| formula | space group | system | theory | remark | result |
|---|---|---|---|---|---|
| Fe3AlSi5 | Cmm2 | (131) surface | r2SCAN meta-GGA | on the Si side of (131), next to Si | barrier to splitting gaseous NH3 in r2SCAN 0.08 eV; barrier to splitting adsorbed NH3 in r2SCAN 0.94 eV; transition-state energy for splitting NH3 in r2SCAN 0.08 eV; energy of NH3's fragments side by side in r2SCAN -0.96 eV |
| TiNi14Si | C2/m | (001) surface | r2SCAN meta-GGA | on the TiNi8Si3 side of (001), with the saddle 0.45 eV below the gas | barrier to splitting gaseous NH3 in r2SCAN 0.00 eV |
| orthorhombic dicalcium cuprate (Ca2CuO3) | Immm, No. 71 | (0 0 1) facet | r2SCAN meta-GGA | on (001), with the saddle 0.11 eV below the gas | barrier to splitting gaseous NH3 in r2SCAN 0.00 eV |
| tetragonal TiMnFe2Ni4Sb4(1 0 1) surface | P-42m, No. 111 | - | r2SCAN meta-GGA | on the TiFeNi2Sb2 side of (101), with the saddle 0.61 eV below the gas | barrier to splitting gaseous NH3 in r2SCAN 0.00 eV |
| Ti3V2As3 | P63/mcm | (10-10) surface | the study of a molecule's splitting in DFT (r²SCAN, on a path from the gas that only a learned potential relaxed) | on (10−10) | barrier to splitting gaseous NH3 in r2SCAN 0.00 eV |
| tetragonal Sr5In3(0 0 1) surface | I4/mcm, No. 140 | - | r2SCAN meta-GGA | on the In side of (001), N next to Sr, H to In and Sr | barrier to splitting gaseous NH3 in r2SCAN 0.06 eV; barrier to splitting adsorbed NH3 in r2SCAN 0.78 eV; transition-state energy for splitting NH3 in r2SCAN 0.06 eV; energy of NH3's fragments side by side in r2SCAN -1.05 eV |
| monoclinic Ca3AgSi3(2 0 -1) surface | C2/m, No. 12 | - | r2SCAN meta-GGA | on (20−1), N next to Ca, H to Ca and Si | barrier to splitting gaseous NH3 in r2SCAN 0.08 eV; barrier to splitting adsorbed NH3 in r2SCAN 0.92 eV; transition-state energy for splitting NH3 in r2SCAN 0.08 eV; energy of NH3's fragments side by side in r2SCAN -0.78 eV |
| HfNb4C3NH | Cm | (010) surface | r2SCAN meta-GGA | on (010), N next to Hf, H to C and Hf | barrier to splitting gaseous NH3 in r2SCAN 0.22 eV; barrier to splitting adsorbed NH3 in r2SCAN 1.19 eV; transition-state energy for splitting NH3 in r2SCAN 0.22 eV |
| Ba5Hg3O | I4/mcm | (100) surface | r2SCAN meta-GGA | on (100), N next to Ba, H to Ba and Hg | barrier to splitting gaseous NH3 in r2SCAN 0.35 eV; transition-state energy for splitting NH3 in r2SCAN 0.35 eV |
| cubic HoNi4Tl(1 0 0) surface | F-43m, No. 216 | - | r2SCAN meta-GGA | on (100), with the saddle 0.29 eV below the gas | barrier to splitting gaseous NH3 in r2SCAN 0.00 eV |
| Pr2TbTaN4 | C2/c | (20-1) surface | r2SCAN meta-GGA | on (20−1), with the saddle 0.32 eV below the gas | barrier to splitting gaseous NH3 in r2SCAN 0.00 eV |
| antiperovskite Sr3PbO(2 1 1) surface | - | - | the study of a molecule's splitting in DFT (r²SCAN, on a path from the gas that only a learned potential relaxed) | on (211) | barrier to splitting gaseous NH3 in r2SCAN 0.00 eV |
| hexagonal Sc2CSe(10-10) surface | P63/mmc, No. 194 | - | r2SCAN meta-GGA | on (10−10), with the saddle 0.35 eV below the gas | barrier to splitting gaseous NH3 in r2SCAN 0.00 eV |
| rhombohedral CaHf4CN4(0001) surface | R-3m, No. 166 | - | r2SCAN meta-GGA | on (0001), with the saddle 0.26 eV below the gas | barrier to splitting gaseous NH3 in r2SCAN 0.00 eV |
| Ca3Eu2C3P2 | Pnma | (010) surface | r2SCAN meta-GGA | on (010), with the saddle 0.66 eV below the gas | barrier to splitting gaseous NH3 in r2SCAN 0.00 eV |
| Sm2HfN3 | Fddd | (010) surface | r2SCAN meta-GGA | on (010), with the saddle 0.32 eV below the gas | barrier to splitting gaseous NH3 in r2SCAN 0.00 eV |
| trigonal Sc5As3Se2(10-12) surface | P-3m1, No. 164 | - | r2SCAN meta-GGA | on (10−12), with the saddle 0.22 eV below the gas | barrier to splitting gaseous NH3 in r2SCAN 0.00 eV |
| HfSi | Cmcm | (101) surface | r2SCAN meta-GGA | on (101), nearest to Hf and Si | barrier to splitting gaseous NH3 in r2SCAN 0.04 eV; barrier to splitting adsorbed NH3 in r2SCAN 1.21 eV; transition-state energy for splitting NH3 in r2SCAN 0.04 eV; energy of NH3's fragments side by side in r2SCAN -0.90 eV |
| cubic Co2MnSn(1 1 0) surface | Fm-3m, No. 225 | - | r2SCAN meta-GGA | on (110), N next to Co and Mn, H to Co | barrier to splitting gaseous NH3 in r2SCAN 0.17 eV; barrier to splitting adsorbed NH3 in r2SCAN 0.88 eV; transition-state energy for splitting NH3 in r2SCAN 0.17 eV |
| orthorhombic LaMn2AsN(1 1 2) surface | Cmcm, No. 63 | - | r2SCAN meta-GGA | on (112), with the saddle 0.08 eV below the gas | barrier to splitting gaseous NH3 in r2SCAN 0.00 eV |
| monoclinic Nd2YTaN4(2 0 -1) surface | C2/c, No. 15 | - | r2SCAN meta-GGA | on (20−1), with the saddle 0.28 eV below the gas | barrier to splitting gaseous NH3 in r2SCAN 0.00 eV |
| orthorhombic Na2Ba9Sn3O4(0 2 1) surface | Cmmm, No. 65 | - | r2SCAN meta-GGA | on (021), with the saddle 0.41 eV below the gas | barrier to splitting gaseous NH3 in r2SCAN 0.00 eV |
| tetragonal Ba4Zn2O(0 0 1) surface | P4/nmm, No. 129 | - | r2SCAN meta-GGA | on the first side of (001), with the saddle 0.41 eV below the gas | barrier to splitting gaseous NH3 in r2SCAN 0.00 eV |
| Mn2Si | Cmcm | (001) surface | r2SCAN meta-GGA | on (001), with the saddle 0.02 eV below the gas | barrier to splitting gaseous NH3 in r2SCAN 0.00 eV |